According to CHGNet 0.3.0 (machine-learned potential), InCu2 in Cmcm has an atomic volume of 15.7 A^3/atom.
According to r²SCAN+SOC, Rh9V2Ti in P-3m1 has an atomic volume of 13.6 A^3/atom.